Simulation summary

AlAs2BGaP in P1, No. 1, P1 order with 56% unlike pairs
functional: PET-OMat-S+D3(BJ) (machine-learned potential)
ΔH_f: -0.14 eV/atom

HfSe2Te2V in P3m1, No. 156
functional: r²SCAN+D3(BJ)
ΔH_f: -0.92 eV/atom

CaO5Ti2 in P-1, No. 2
functional: PBEsol
ΔH_f: -3.19 eV/atom

Li2S4W in I-42m, No. 121
functional: r²SCAN+rVV10
ΔH_f: -1.01 eV/atom

C3Si5 in P-4m2, No. 115
functional: PBEsol
ΔH_f: 0.82 eV/atom

HfNbO6Pb2 in I4mm, No. 107
functional: LDA
remark: doubtful: it includes the strain energy of another functional's geometry
ΔH_f: -2.58 eV/atom

CrCuTa2 in P4/mmm, No. 123
functional: HSE06
ΔH_f: 0.26 eV/atom

NbPt2SSe5 in P3m1, No. 156
functional: r2SCAN
remark: doubtful: it includes the strain energy of another functional's geometry
ΔH_f: -0.60 eV/atom

Y3Te2S2 in C2/m
functional: PBEsol
ΔH_f: -1.75 eV/atom

BiCuS in P1, No. 1
functional: PBEsol
ΔH_f: -0.14 eV/atom

Al3Pt4Ti in P4/mmm, No. 123
functional: PBEsol
ΔH_f: -0.95 eV/atom

Ta4Se3S5 in Cm, Cm order with 58% unlike pairs
functional: rVV10
ΔH_f: -0.97 eV/atom

CIn2Ir2Ni4 in P4/mmm, No. 123
functional: LDA
ΔH_f: -0.08 eV/atom

CsLaO6Si2 in P4/mmm, No. 123
functional: r2SCAN
ΔH_f: -2.57 eV/atom

AlGd2GeNi8 in Immm, No. 71
functional: PBEsol
ΔH_f: -0.52 eV/atom

Bi2LaMg in I4/mmm, No. 139
functional: PBEsol
ΔH_f: -0.65 eV/atom

Ag2Cu2EuGe4La in C222, No. 21
functional: PBEsol
ΔH_f: -0.49 eV/atom

Cr3N4Ta4W in Amm2, No. 38
functional: MACE-MPA-0 (machine-learned potential)
ΔH_f: -0.78 eV/atom

AsB5P2Sb2 in P1, No. 1, P1 order with 56% unlike pairs
functional: AM05
remark: doubtful: it includes the strain energy of another functional's geometry
ΔH_f: 0.03 eV/atom

Rh4Zn3Sb in I4/mmm
functional: r²SCAN+SOC
ΔH_f: -0.50 eV/atom

K2PdS2 in Cmc2_1, No. 36
functional: TPSS
remark: doubtful: it includes the strain energy of another functional's geometry
ΔH_f: -0.88 eV/atom

Hf2V in C2/m, No. 12
functional: HSE06
ΔH_f: 0.11 eV/atom

MnPd3Ni12 in P4/mmm
functional: PET-OMat-S (machine-learned potential)
ΔH_f: -0.01 eV/atom

CInSSc in P2/m, No. 10
functional: r2SCAN
ΔH_f: -0.64 eV/atom